monoclinic HfO2 in P2_1/c, interstitial Ti (Ti_i), μ_tot(q = +2) = 0 μB, μ_tot(q = +1) = 1 μB
functional: DD-r²SCAN
remark: the spin is unsure; a lower electronic state was found; the host also self-traps holes; such values missed their lab check
vertical transition energy for radiative hole capture, initial charge state +1: 3.73 eV
vertical excitation energy from the VBM to the defect level, initial charge state +2: 5.49 eV

beta-Si3N4 in P63/m, interstitial Ag, net spin 1 μB at charge -2 and 0 μB at charge -3
functional: DD-r²SCAN
remark: one charge is never the lowest (negative U); such values missed their lab check
vertical PL energy, conduction band electron captured by the defect at q = -2: 0.17 eV
vertical electron photoionization energy of the defect in charge state -3: 1.84 eV
vertical transition energy for radiative hole capture, initial charge state -3: 5.11 eV
vertical excitation energy from the VBM to the defect level, initial charge state -2: 6.78 eV

α-quartz SiO2 in P3221, P on O's site, net spin 2 μB at charge +1 and 1 μB at charge 0
functional: HISS
remark: the spin is unsure; such values missed their lab check
vertical PL energy, conduction band electron captured by the defect at q = +1: 4.65 eV
vertical electron photoionization energy of the defect in charge state 0: 7.29 eV
vertical transition energy for radiative hole capture, initial charge state 0: 1.68 eV
vertical excitation energy from the VBM to the defect level, initial charge state +1: 4.32 eV

Si, complex of a C substitutional and an Au substitutional (CSi–AuSi), μ_tot(q = +1) = 0 μB, μ_tot(q = 0) = 1 μB
functional: HISS
remark: such values missed their lab check
vertical PL energy, conduction band electron captured by the defect at q = +1: 0.95 eV
vertical electron photoionization energy of the defect in charge state 0: 1.19 eV
vertical transition energy for radiative hole capture, initial charge state 0: 0.23 eV
vertical excitation energy from the VBM to the defect level, initial charge state +1: 0.48 eV

wurtzite GaN in P63mc, Ge on N's site, net spin 0 μB at charge +5 and 1 μB at charge +4, in a metastable form at charge +5
functional: HSE06
remark: it has rearranged away from the named sites; the same atoms are lower as another defect; one charge is never the lowest (negative U); an unsure charge correction; one charge would lose its carrier to a band; such energies were too low in their lab check
vertical PL energy, conduction band electron captured by the defect at q = +5: 2.55 eV
vertical excitation energy from the VBM to the defect level, initial charge state +5: 0.66 eV